Simulation summary

Calculations on an unsupported (100) thin film of I41/amd anatase TiO2 with a thickness of 8 metal-atom layers (oxygen added in peroxide form, 3 O per side in a 72 Å² (2×1) cell) with r²SCAN+rVV10 (remark: not checked against measurements; rough) yield a triplet energy relative to the singlet of 2.5 eV.